Computed values

According to rVV10, a sulfur dopant on a tellurium site (S(Te)) in CuAlSeTe [Cc, #9] (substituted fraction x = 1/10) (remark: doubtful: it includes the strain energy of another functional's geometry) has a substitution energy of -1.04 eV.

At the PBEsol level, the (010) KRuPb₂O₆ surface [P2₁/c, #14] (9.4 Å thick layer) shows an E_surf of 0.28 J/m2.

According to PBEsol, a silicon dopant on an arsenic site (Si(As)) in InAl₂P₂As [P6₃mc, #186] (substituted fraction x = 1/8) has a substitution energy of 1.29 eV.

At the r2SCAN level, a phosphorus dopant on an oxygen site (P(O)) (next to 4 Y) in Y₆MoO₁₂ [R3̄, #148] (substituted fraction x = 1/36) (remark: doubtful) shows a largest single-site spin moment (m_max) of 0.582 μ_B.

According to HSE06, the (101̄0) Nb₂V₃Al surface [P6₃/mmc, #194] (8.4 Å thick layer) has a calculated energy gap of 0.00 eV.

According to PBEsol, a neutral platinum monovacancy (V(Pt)) (site 1 of 4) in Pt₉Zn₂In [P4/mmm, #123] (24 atoms per supercell) has a N(E) within ~0.4 eV of E_F of 0.778 states/eV per atom.

At the PET-OMat-S (machine-learned potential) level, the (10-10) surface of Ta2CoAl3 [P63/mmc] (4.4 Å film) shows an E_surf of 1.91 J/m2.

According to PBEsol, ordered InAs₀.₅Sb₀.₅ [Pmc2₁, #26] has a G_VRH of 22.56 GPa, a Young's modulus E in the Hill approximation of 58.56 GPa, a ν_VRH of 0.298, an estimated Vickers hardness (empirical correlation) of 3.406 GPa, an aggregate compressional wave velocity V_P of 3.725 km s⁻¹ and an aggregate shear-wave velocity V_S of 1.998 km s⁻¹.

At the HSE06 level, the (010) Ca₃Pd₂Sn₃ surface [C2/m, #12] (11.5 Å thick layer) shows a calculated energy gap of 0.00 eV.

At the LDA level, the (001) Mg₆Sn₅Bi surface [Immm, #71] (21.7 Å thick layer) shows a N(E) within ~0.2 eV of E_F of 0.464 states/eV per atom.

At the r2SCAN level, neutral palladium on the tungsten site (Pd(W)) in WPd₆Zn [P4/mmm, #123] (32 atoms per supercell) shows a N(E) within ~0.4 eV of E_F of 0.622 states/eV per atom.

According to SevenNet-l3i5 (machine-learned potential), Nb₂CoRh [C2/m, #12] has a maximum zone-centre phonon frequency ω_max of the modelled cell of 193.9 1/cm.

At the PBE0-1/3 level, a lead dopant on a bismuth site (Pb(Bi)) (site 2 of 3) in AgBi₃O₄Br₂ [Amm2, #38] (substituted fraction x = 1/9) shows a calculated width of the largest electronic gap close to E_F of 3.518 eV, a calculated electronic gap between occupied and empty levels of 3.518 eV, a total spin magnetic moment of the cell of 1 μ_B and a largest single-site spin moment (m_max) of 0.488 μ_B.

At the LDA level, a neutral Sr vacancy in SrSc2Te4 [P21/m] (28-atom cell) shows a calculated width of the largest electronic gap close to E_F of 0.219 eV and a calculated electronic gap between occupied and empty levels of 0.219 eV.

According to SevenNet-0 (machine-learned potential), VCo₄Al₅ [P4/mmm, #123] has a wavenumber of the lowest-lying optical phonon at the Brillouin zone centre (negative if imaginary) of 78.60 1/cm.

At the HSEsol level, a free-standing 2D crystal of MgCd₂Cl₆ [C2/m, #12] (N = 2 layers) shows an E_vac − E_CBM of 3.60 eV.